- OH-terminated amorphous Al₂O₃ (7.2 OH nm⁻²), MoCl5 adsorbed on a full inhibitor layer of acetic acid (bound by AcOH + OH* → C2H3O2* + H2O; 5.4 per nm²), less one molecule per cell,, 10 Pa gas pressure, 1.11 nm² cell: transition-state theory on rev-vdW-DF2//r2SCAN+rVV10 (remark: not checked against measurements; one patch of a glass that a learned potential made; the reference layer relaxed to a lower form; the slab has a lower form; with estimated vibrations) log10 θ_mol,eq (fractional, non-reactive) at 400 °C -8.4
- clean W(110) surface, Mo(CO)6 adsorbed on a full inhibitor layer of iodoethane (bound by EtI → C2H4* + I* + ½ H2; 2.7 per nm²), less one molecule per cell,, 10 Pa gas pressure, 1.48 nm² cell: transition-state theory on optB88-vdW//r2SCAN+rVV10 (remark: not checked against measurements; the reference layer relaxed to a lower form; with estimated vibrations) log10 θ_mol,eq (fractional, non-reactive) at 250 °C -8.7
- m-ZrO₂(1̄11) hydroxylated with 4.5 bridging OH nm⁻², tricarbonyl(trimethylenemethane)ruthenium adsorbed on a full inhibitor layer of 3-hexyne (bound by hexyne + H* → C6H11*; 3.0 per nm²), 10 Pa gas pressure, 1.33 nm² cell: transition-state theory on HSE06-D3(BJ)//r2SCAN+rVV10 (remark: not checked against measurements; with estimated vibrations) log10 θ_mol,eq (fractional, non-reactive) at 250 °C -10.3
- methylated a-SiO₂ slab modeling SiOCH, bearing 2.8 Si-CH₃ groups and 1.4 OH groups per nm², (dimethylamino)dimethyl(3,3,3-trifluoropropyl)silane adsorbed, 10 Pa gas pressure, 1.45 nm² cell: transition-state theory on ωB97M-V//r2SCAN+rVV10 (remark: not checked against measurements; one patch of a glass that a learned potential made; the slab may have a lower form) log10 θ_mol,eq (fractional, non-reactive) at 250 °C -6.8
- β-Si₃N₄(0001) slab carrying 6.0 OH and 6.0 NH surface groups per nm², dicarbonyl(methylcyclopentadienyl)(nitrosyl)molybdenum adsorbed, 10 Pa gas pressure, 1.50 nm² cell: transition-state theory on r2SCAN+rVV10 (remark: not checked against measurements; the slab has a lower form) log10 θ_mol,eq (fractional, non-reactive) at 250 °C -6.8
- clean Ru(0001) surface, bis(ethylcyclopentadienyl)ruthenium adsorbed on a full inhibitor layer of hexamethyldisilazane (bound by SiMe3(NHSiMe3) → Si2C6H18N* + ½ H2; 1.9 per nm²), 10 Pa gas pressure, 1.57 nm² cell: transition-state theory on r2SCAN+rVV10 (remark: not checked against measurements; with estimated vibrations) log10 θ_mol,eq (fractional, non-reactive) at 250 °C -8.3
- OH-terminated amorphous HfO₂ (6.7 OH nm⁻²), tetrakis(dimethylamido)hafnium adsorbed on a full inhibitor layer of (dimethylamino)trimethylsilane (bound by SiMe3(NMe2) + H* → SiC3H9* + C2H7N; 2.5 per nm²), 10 Pa gas pressure, 1.19 nm² cell: transition-state theory on optB88-vdW//r2SCAN+rVV10 (remark: not checked against measurements; one patch of a glass that a learned potential made; with estimated vibrations) log10 θ_mol,eq (fractional, non-reactive) at 250 °C -4.4
- bare TiN(100), (diethylamino)trimethylsilane adsorbed, 1.16 nm² cell, gas at 10 Pa: transition-state theory on optB88-vdW//r2SCAN+rVV10 (remark: not checked against measurements) log10 θ_mol,eq (fractional, non-reactive) at 250 °C -6.4
- clean Mo(110) surface, MoCl5 adsorbed on a full inhibitor layer of ethanol (bound by EtOH → C2H5O* + ½ H2; 5.9 per nm²), less one molecule per cell,, 10 Pa gas pressure, 1.54 nm² cell: transition-state theory on rev-vdW-DF2//r2SCAN+rVV10 (remark: not checked against measurements; the inhibitors move aside, over an unknown barrier; the reference layer relaxed to a lower form; with estimated vibrations) log10 θ_mol,eq (fractional, non-reactive) at 400 °C 0.0
- clean Cu(111) surface, MoCl5 adsorbed, 10 Pa gas pressure, 0.88 nm² cell: transition-state theory on rev-vdW-DF2//r2SCAN+rVV10 (remark: this method missed its lab check on desorption) log10 θ_mol,eq (fractional, non-reactive) at 250 °C 0.0
- bare C54-TiSi2(001), H2 adsorbed, 1.57 nm² cell, gas at 10 Pa: transition-state theory on r2SCAN+rVV10 (remark: not checked against measurements; the slab has a lower form) log10 θ_mol,eq (fractional, non-reactive) at 250 °C -6.3